Simulation summary

Task: estimate the r²SCAN result for ordered Sn2GeSb0.5As1.5 [P3m1].
Answer: crystal density 5.44 g/cm^3, formation energy ΔEcp relative to the most competing phases 38 meV/atom, cohesive energy 3.20 eV per atom and electronic DOS g(EF) 0.022 per eV per atom

Q: What does r²SCAN give for Zr2As [I4/mmm]?
A: The crystal density is 7.22 g/cm^3, the formation energy ΔEcp relative to the most competing phases is 43 meV/atom, the cohesive energy is 5.76 eV per atom and the electronic DOS g(EF) is 0.61 per eV per atom.

Task: estimate the r²SCAN+rVV10 result for Ra2BaBr6 [P-62m].
Answer: crystal density 5.66 g/cm^3, formation energy ΔEcp relative to the most competing phases -4 meV/atom and cohesive energy 4.14 eV per atom

Q: What does GGA-PBE give for CeFe4Al8 [I4/mmm]?
A: The crystal density is 4.99 g/cm^3, the formation energy ΔEcp relative to the most competing phases is -22 meV/atom, the cohesive energy is 4.37 eV per atom and the electronic DOS g(EF) is 0.63 per eV per atom.

Q: What does r²SCAN+rVV10 give for Mg2In2S5 [P-3m1]?
A: The crystal density is 3.64 g/cm^3, the formation energy ΔEcp relative to the most competing phases is 41 meV/atom and the cohesive energy is 3.86 eV per atom.

Q: What does r²SCAN give for La3Ir9Pb2B4 [P6/mmm]?
A: The crystal density is 14.78 g/cm^3, the formation energy ΔEcp relative to the most competing phases is 31 meV/atom, the cohesive energy is 6.51 eV per atom and the electronic DOS g(EF) is 0.40 per eV per atom.

Q: What does GGA-PBE give for ReB [Cmcm]?
A: The crystal density is 16.02 g/cm^3, the cohesive energy is 7.12 eV per atom and the electronic DOS g(EF) is 0.49 per eV per atom.

Q: What does r²SCAN give for GdMg4Pt [P-62m]?
A: The crystal density is 5.61 g/cm^3, the formation energy ΔEcp relative to the most competing phases is 153 meV/atom, the cohesive energy is 3.09 eV per atom and the electronic DOS g(EF) is 0.63 per eV per atom.

Task: estimate the r²SCAN+rVV10 result for MgMn4Se5 [I-4].
Answer: crystal density 4.26 g/cm^3, formation energy ΔEcp relative to the most competing phases 30 meV/atom and cohesive energy 3.93 eV per atom

Task: estimate the r²SCAN+rVV10 result for Mn3CrS4 [I222].
Answer: crystal density 3.48 g/cm^3, formation energy ΔEcp relative to the most competing phases 94 meV/atom and cohesive energy 4.27 eV per atom

Q: What does r²SCAN+rVV10 give for LiPbBrF2 [P4mm]?
A: The crystal density is 5.78 g/cm^3, the formation energy ΔEcp relative to the most competing phases is 92 meV/atom and the cohesive energy is 3.91 eV per atom.

Task: estimate the r²SCAN result for CuNi2InS4 [I-42m].
Answer: crystal density 4.68 g/cm^3 and cohesive energy 3.92 eV per atom

Q: What does r²SCAN give for K2NaBP2 [C2/m]?
A: The crystal density is 1.78 g/cm^3, the formation energy ΔEcp relative to the most competing phases is -14 meV/atom and the cohesive energy is 3.16 eV per atom.

Task: estimate the r²SCAN result for V3C2 [Fddd].
Answer: crystal density 5.72 g/cm^3, formation energy ΔEcp relative to the most competing phases 26 meV/atom, cohesive energy 6.44 eV per atom and electronic DOS g(EF) 0.68 per eV per atom

Q: What does GGA-PBE give for BaCrSeS [P21/m]?
A: The crystal density is 4.62 g/cm^3, the formation energy ΔEcp relative to the most competing phases is 87 meV/atom and the cohesive energy is 4.18 eV per atom.

Task: estimate the r²SCAN result for Hg4FeSe5 [Imm2].
Answer: crystal density 7.43 g/cm^3, formation energy ΔEcp relative to the most competing phases 37 meV/atom, cohesive energy 2.17 eV per atom and electronic DOS g(EF) 0.06 per eV per atom